Computed values

crystal, space group, functional, remark, ΔH_mix relative to RuO2 (P42/mnm) and WO2 (P42/mnm) [meV/atom]
O8Ru3W, "Immm, #71", DFT-LDA, doubtful: the cell and its end members may not have kept one structure, -39.01